According to r²SCAN, a neutral vacant Cu site (VCu) in CuAl (Pm3̄m, cubic) has a change of the net moment by a vacancy of 0.00 μB.
At the r²SCAN level, a neutral vacant Al site (VAl) in Na₂AgAl₁₃Te₂₀ (P1, triclinic) (remark: unsure) shows a change of the net moment by a vacancy of 0.00 μB.